Q: What does PBE0-D3(BJ)/SMD//B3LYP-D4 give for the aqueous hydrolysis by water of the Hf-O bond in the hafnium silicate cluster model Hf(OSiH3)2(OH)-OSiH3 (3 further explicit waters, in pure water, hydrolysis) (remark: this method missed its lab check; the metal has fewer neighbors than in many solids, so may react far more easily than its film; the metal may hold too few waters; ωB97M-V's barriers on metals are below measured ones; forms with a further bridge, which can be much lower, were left out)?
A: The Gibbs free energy of activation ΔG‡ at 25 °C for the greatest climb from the reactants or any previously reached minimum is 50.1 kJ/mol and the common logarithm of the transition-state theory (TST) rate per bond per second in pure water at 25 °C is 4.0.

Q: What does optB88-vdW on rev-vdW-DF2 geometries give for an ordered monolayer of the carboxylic acid C3H6O2 (R-COOH → RCOO* + ½ H2, R = ethyl) on clean iridium (111) surface (4.49 molecules per nm², 2 per cell) (remark: not checked against measurements; a thicker slab probably binds a little more strongly)?
A: The energy of reaction per attached molecule starting from the unfunctionalised substrate and the gas (negative if downhill) is -1.11 eV.

Task: estimate the LAK on r2SCAN geometries result for an O atom (bonded to 4 In; 2.74 Å from the defect) at interstitial H (charge -1; as H on metal; nearest metals Zn at 1.7 Å, In at 2.2 Å, In at 2.4 Å, Zn at 3.1 Å and In at 3.1 Å) in amorphous InZnO_x (In/Zn = 5/1) (remark: such values missed their lab check; a learned potential made the glass; usually not the lowest form at this charge; includes a lasting rearrangement of the glass).
Answer: C_Q(¹⁷O) -2.08 MHz

Task: estimate the rev-vdW-DF2 result for the surface reaction Si3H8* → SiH3SiHSiH3* + H* on silicon-terminated tetragonal WSi2(112) precovered with 4.0 N(CH3)2/nm² (1.24 nm² cell) (remark: this method missed its lab check on clean surfaces' barriers; it binds differently on the clean surface).
Answer: ETS(covered) − ETS(clean), both relative to the gas phase 0.93 eV

Q: What does LDA + Kubo-Greenwood on PBEsol geometries give for a random distribution of Zr on the Ru sublattice of hexagonal ruthenium metal (No. 194) (6.2 per 100 lattice sites, atoms at rest, averaged over directions)?
A: The residual resistivity ρ0 is 27.5 μΩ-cm and the concentration-normalised residual resistivity of the defects is 4.4 μΩ cm per % of sites.

Task: estimate the RPBE on rescaled r2SCAN geometries result for an unsupported Ø 0.62 nm nanowire with [100] axial orientation, made of tetragonal Al3Hf (No. 139) (D022 structure, 7 atoms per repeat, as Al5Hf2) (remark: not checked against measurements; run without spin, though it may be magnetic).
Answer: formation energy per atom relative to the bulk compound at 0 K (chemical potential of excess atoms taken from hafnium metal) 1.251 eV per atom and 0 K surface excess energy per nominal area with a metallic Hf reservoir for off-stoichiometric atoms 1.78 J/m²

Task: estimate the optB88-vdW//rev-vdW-DF2 result for N2O coadsorbed with EtCp on Rh(111) (EtCp preadsorbed at 1.9 nm⁻²) (1.57 nm² cell) (remark: the same calculation in rev-vdW-DF2 missed its lab check on clean surfaces; the clean surface's cell may differ in width).
Answer: change in adsorption energy relative to the clean surface (positive = weaker binding) -0.37 eV

Task: estimate the harmonic transition-state theory on r2SCAN+rVV10//rev-vdW-DF2 result for the reaction Pt(CH3)* → Pt* + CH3* on Pt(111) (remark: the same calculation in rev-vdW-DF2 missed its lab check on barriers; the barrier may be far too high, as the top wasn't joined to the reactant; no saddle, as the path falls straight to the products).
Answer: log10 of the forward rate coefficient in s⁻¹ at 200 °C 5.6, log10 of the forward rate coefficient in s⁻¹ at 300 °C 6.8, log10 of the forward rate coefficient in s⁻¹ at 400 °C 7.6 and log10 of the site-normalized backward rate constant in s⁻¹ at unit coverages, 300 °C 8.9